r2SCAN run on Zr6AuAg in I4/mmm, (100) facet, 11.2 Å thick layer finished: mean distance to the nearest neighbour = 2.965 Å, distance between the film's outermost nuclei = 9.070 Å, shortest distance between two atoms = 2.870 Å
PET-OMat-S (machine-learned potential) run on FeCo3Pd2 in P-3m1 finished: volume = 12.7 Å³/atom
HSE06 run on BaCaSi in Pnma, (100) facet, 4.2 Å thick layer finished: calculated band gap = 0.59 eV
SevenNet-0 (machine-learned potential) run on YAlSi in P31m, neutral point defect B_i, pure-element reservoirs, 27-atom supercell finished: formation energy = 0.42 eV
HSE06+D3 run on LiZnCl3 in C2/m finished: lattice constant a = 12.61 Å, lattice constant b = 3.653 Å, lattice constant c = 10.06 Å, density = 2.565 g/cm³, mean distance to the nearest neighbour = 2.305 Å, β of the conventional cell = 93.40 °
HISS run on InGa6AlN8 in P3m1, neutral point defect N_i, 48-atom supercell finished: calculated widest gap near the Fermi level = 2.069 eV, calculated gap between filled and empty levels = 2.069 eV, net spin moment of the cell = 1 μB, largest spin moment on one atom = 0.346 μB
HISS run on NiAs-type barium monoxide in P63/mmc, (10-10) facet, 9.7 Å thick layer finished: electron affinity = 0.58 eV [measured: BaO (Fm-3m): electron affinity = 1 eV]
vdW-DF-cx run on Hg4S2SeTe in Pmm2, point defect I_Se, 1 in every 4 substituted finished: calculated gap between filled and empty levels = 0.000 eV